* FO₃SeY (P2₁/c, #14), P(O) center (3-fold site), 1 in 12: LDA net spin moment of the cell 1 μB, largest spin moment on one atom 0.859 μB
* InZn₁₂ (I4/mmm, #139): HSE06 density of states within about 0.4 eV of the Fermi level 0.275 states/eV per atom
* AlCuIrNi(110) (F4̄3m, #216), 4.1 Å film: HSE06 density of states within about 0.2 eV of the Fermi level 0.515 states/eV per atom
* GeHfO₈Si₂ (Immm, #71), Vac(O)[0] center (next to 2 Si), 36-atom cell, from the pure elements: r²SCAN formation energy 6.44 eV
* ordered PtSe₁.₆Te₀.₄ (P1̄, #2), S(Se) center (site 1 of 4), 1 in 16: HSE06+D3(BJ) density of states within about 0.4 eV of the Fermi level 0.212 states/eV per atom
* BaLaTe₂ (R3̄m, #166): rMS-RPBEl calculated band gap 0.00 eV
* ordered In₀.₇₅Al₀.₂₅Sb (I4̄2m, #121), Ga(In) center (site 2 of 2), 1 in 12: PBEsol substitution energy -0.04 eV
* AlCaGaZn₂(100) (Imm2, #44), 8.1 Å film: r²SCAN work function 3.93 eV
* MgNi2Cu3 (R-3m), (0001) surface, 12.5 Å film: r2SCAN+rVV10 work function 4.24 eV
* Sc2IrO6 (P42/mnm), neutral F interstitial, 36-atom cell: HSEsol (remark: doubtful: the run may have ended in a false, metastable or unconverged electronic or spin state) density of states within about 0.4 eV of the Fermi level 0.237 states/eV per atom
* ordered CdS₀.₆₂₅Se₀.₁₂₅Te₀.₂₅ (Pmm2, #25): PBEsol volume 27.4 Å³/atom
* RhRuZr₄(101) (P4/mmm, #123), 6.2 Å film: PBEsol density of states within about 0.2 eV of the Fermi level 0.867 states/eV per atom
* CrIr(112̄0) (P6̄m2, #187), 9.3 Å film: PBEsol density of states within about 0.2 eV of the Fermi level 0.945 states/eV per atom
* GePbSe₃Sn₂Te (Amm2, #38): HSE06 calculated band gap 0.75 eV
* HfMgO₃(101̄1) (R3̄, #148), 13.1 Å film: r²SCAN electron affinity 2.21 eV
* D022 Al₃V: MS2 density of states within about 0.4 eV of the Fermi level 0.257 states/eV per atom
* Ti4N3 (Cmmm), W substituting for Ti (5-fold site), 1 in 16: r²SCAN lattice constant a 5.968 Å, lattice constant b 8.415 Å, lattice constant c 2.989 Å, mean distance from the doped site to its 5 nearest neighbours 2.153 Å, change in volume per atom 0.013 %
* ordered Cd₀.₈Hg₀.₂S₀.₈Te₀.₂(100) (Imm2, #44), 8.5 Å film: HSE06 calculated band gap 1.63 eV
* Nb3Si5C8 (P3m1), N substituting for C (site 4 of 8), 12.5% N: PBEsol density of states within about 0.4 eV of the Fermi level 0.419 states/eV per atom
* GdRhSi(110) (Pnma, #62), 3.7 Å film: optPBE-vdW density of states within about 0.2 eV of the Fermi level 0.876 states/eV per atom, spin polarisation near the Fermi level -31.75 %, largest spin moment on one atom 6.756 μB
* Zr2Nb2C3 (C2/m): LDA density of states within about 0.2 eV of the Fermi level 0.314 states/eV per atom
* Mg3NiIn3Ge2 (P31m), neutral Ge-on-Mg antisite, 27-atom cell: r²SCAN density of states within about 0.4 eV of the Fermi level 0.259 states/eV per atom
* B₃CV₆ (C2/m, #12): r²SCAN mean distance from C to its 6 nearest neighbours 2.007 Å, mean distance from B to its 6 nearest neighbours 2.179 Å
* MgNa₂Se₄Sn(100) (I4̄, #82), 6.9 Å film: PBEsol calculated smallest direct gap 1.848 eV
* IrAg2Zn8 (Immm), Au substituting for Ag, 1 in 8: r²SCAN substitution energy -0.67 eV
* CoGeZr₂(010) (P2₁/m, #11), 11.2 Å film: HSE06 (remark: doubtful: it includes the strain energy of another functional's geometry) surface energy 1.83 J/m2
* AlCoS₇Y₃ (P6₃, #173), Al(Y)[0] center, 24-atom cell: PBEsol+SOC net spin moment of the cell 2.004 μB, largest spin moment on one atom 1.156 μB, largest orbital moment on one atom, in size 0.080 μB
* AuGaMg₆(100) (I4/mmm, #139), 12.3 Å film: r²SCAN work function 3.85 eV
* Zn4SSePoTe (I-4): TASK electron effective mass 0.16 m_e
* BaO₄W (C2/c, #15), S(O) center, 1 in 16: PBEsol calculated widest gap near the Fermi level 3.385 eV, calculated gap between filled and empty levels 3.385 eV
* ordered In₀.₅Al₀.₅Se(001) (C2/c, #15), 9.8 Å film: r²SCAN ionization potential 5.13 eV
* alpha-Cl₉Cs₃Sb₂ (P3̄m1, #164), Hg(Sb) center, 1 in 4: optPBE-vdW (remark: doubtful) net spin moment of the cell 0.333 μB, largest spin moment on one atom 0.058 μB